DFT results

[DFT-PBEsol] Ti4NbVSi4 in P4/m (remark: doubtful: two programs disagree under PBEsol): extinction coefficient at 589 nm = 2.979
[M08-SO] Zn6Cd2SeTe7 in Pmm2 (remark: doubtful): extinction coefficient at 589 nm = 0.000, extinction coefficient at 193 nm = 1.866
[DFT-r2SCAN] Fe2Ge8As3P5 in #1 (remark: doubtful): extinction coefficient at 589 nm = 1.062
[DFT-PBEsol] HgS (mercury(II) sulfide) in #31 (remark: doubtful: two programs disagree under PBEsol): extinction coefficient at 589 nm = 1.204